{"compound": "bare W(110)", "system": "reaction WF6 → WF5* + F*, 1.13 nm² cell", "method": "r2SCAN+rVV10", "lower bound on the imaginary frequency of the transition state [cm^-1]": 19, "ΔE_ZPE of the transition state with respect to the isolated reactants [eV]": 0.01}